quartz (silicon(IV) oxide) in P3221, trigonal, Li-Ga pair (Li_{i}–Ga_{Si}), charge -1, spin 1/2, about C1 symmetry, nucleus: O with 2 Si at 1.60 to 1.61 Å, 3.35 Å from the atom with the most spin; r2SCAN on HSE06 geometries (remark: this charge is never the stable one); ¹⁷O quadrupolar coupling constant C_Q: -5.40 MHz; spin-up minus spin-down electron count in the atom's Voronoi cell: 0.048 electrons
hafnium(IV) silicate in I41/amd, tetragonal, vacancy-Si pair (v_{O}–Si_{Hf}), charge +1, spin 1/2, about Cs symmetry, nucleus: O with 2 Si at 1.65 to 1.98 Å and 1 Hf at 2.25 Å, 3.98 Å from the atom with the most spin; r2SCAN on HSE06 geometries (remark: this charge is never the stable one); ¹⁷O quadrupolar coupling constant C_Q: 5.01 MHz; spin-up minus spin-down electron count in the atom's Voronoi cell: 0.022 electrons
monoclinic zirconium oxide in P21/c, monoclinic, Ga replacing Zr, charge 0, spin 1/2, about C1 symmetry, nucleus: O with 3 Zr at 2.03 to 2.18 Å, 2.93 Å from the atom with the most spin; r2SCAN on HSE06 geometries (remark: a lower, rearranged state exists); ¹⁷O quadrupolar coupling constant C_Q: -1.05 MHz; spin-up minus spin-down electron count in the atom's Voronoi cell: 0.034 electrons
monoclinic hafnium dioxide in P21/c, monoclinic, In-C pair (In_{Hf}–C_{O}), charge 0, spin 1/2, on the O site with 3 Hf at a mean 2.08 Å, about C1 symmetry, nucleus: O with 2 Hf at 1.98 to 2.05 Å and 1 In at 2.16 Å, 2.78 Å from the atom with the most spin; r2SCAN on HSE06 geometries; ¹⁷O quadrupolar coupling constant C_Q: -0.92 MHz; spin-up minus spin-down electron count in the atom's Voronoi cell: 0.019 electrons